Computed values

MACE-MPA-0 (machine-learned potential) run on TiSTe [I2₁2₁2₁] finished: bulk modulus = 14 GPa
DFT (PBEsol) run on RbHg2GaTe4 [I222] finished: bulk modulus = 16 GPa
PET-MAD-S 1.6+D3(BJ) (machine-learned potential) run on Rb₃KCu₂P₂ [Pm] finished: bulk modulus = 26 GPa
PET-MAD-S 1.6 (machine-learned potential) run on Zn₄SSe₂Te [R3m] finished: bulk modulus = 59 GPa
DFT-LDA run on Hf2Sn [P63/mmc] finished: bulk modulus = 132 GPa
DFT (PBEsol) run on BaSrHgSn [F4̄3m] finished: bulk modulus = 32 GPa
hybrid DFT (HSE06) run on CaNi₂GeSi [P4/nmm] finished: bulk modulus = 112 GPa
hybrid DFT (HSE06) run on Ba₂PtCu [Amm2] finished: bulk modulus = 25 GPa
SevenNet-0 (machine-learned potential) run on TaPd₇ [Fm3̄m] finished: bulk modulus = 187 GPa
PET-OMat-S (machine-learned potential) run on LaCoSiP [P4/nmm] finished: bulk modulus = 93 GPa
DFT-LDA run on CaSn₂Te₃ [Immm] finished: bulk modulus = 49 GPa
PET-OMAD-S (machine-learned potential) run on Cu3Au-type ScIr₃, 2 GPa finished: bulk modulus = 255 GPa
DFT (PBEsol) run on CaAl₂ [R3̄m] (remark: doubtful: the k-mesh, or the interpolation on it, may be too coarse) finished: bulk modulus = 40 GPa; vs expt.: CaAl2 (Fd-3m): bulk modulus = 47 GPa
PET-OMat-S (machine-learned potential) run on BaLa₂CuS₅ [I4/mcm] finished: bulk modulus = 58 GPa
DFT (r2SCAN) run on Li₂HgSiS₂Se₂ [Fmm2] finished: bulk modulus = 40 GPa
PET-OMat-S (machine-learned potential) run on TiIrGa₅ [P4/mmm] finished: bulk modulus = 104 GPa